Simulation summary

Task: estimate the r2SCAN+rVV10 shifted to the HSE06 gap result for K2LiNp2S6 (C2/m).
Answer: theoretical absorption onset relative to the band gap 0.02 eV, lowest photon energy with direct absorption coefficient α_dir ≥ 10 μm⁻¹ 1.01 eV, α_direct at λ = 589 nm 4.0 per μm and ideal solar conversion efficiency of a 0.5 micron thick PV cell without phonon-assisted absorption 30.5 %

Task: estimate the r2SCAN shifted to the HSE06 gap result for rhombohedral K4Pa3NpN8 (R-3m).
Answer: theoretical absorption onset relative to the band gap 0.51 eV, lowest photon energy with direct absorption coefficient α_dir ≥ 10 μm⁻¹ 3.44 eV, α_direct at λ = 589 nm 0.00 per μm and ideal solar conversion efficiency of a 0.5 micron thick PV cell without phonon-assisted absorption 6.9 %

Task: estimate the r2SCAN shifted to the HSE06 gap result for rhombohedral Rb2BaOsO6 (R-3).
Answer: theoretical absorption onset relative to the band gap 0.52 eV, lowest photon energy with direct absorption coefficient α_dir ≥ 10 μm⁻¹ 3.27 eV, α_direct at λ = 589 nm 0.00 per μm and ideal solar conversion efficiency of a 0.5 micron thick PV cell without phonon-assisted absorption 7.8 %